rMS-RPBEl predicts that a neutral vacancy on the Nb sublattice in intermetallic ScNbPd6 [P4/mmm] (32-atom host supercell, chemical potentials taken from the elemental phases) (remark: doubtful: it includes the strain energy of another functional's geometry) has an E_form of 2.39 eV.
vdW-DF-cx predicts that GeScGaTe4 [I-4] has a hole effective mass (harmonic mean over directions) of 0.664 m_0.
DFT-HSE06 predicts that intermetallic TaNbPd(100) surface [P4/nmm] (4.9 Å thick layer) has a mean density of states in a window of roughly ±0.2 eV centred on EF of 0.750 states/eV per atom.
SG4 predicts that a Cl dopant on a Se site in cobalt gold selenide (Co2AuSe4) [I4_1/amd] (substituted fraction x = 1/16) has a mean density of states in a window of roughly ±0.4 eV centred on EF of 0.447 states/eV per atom.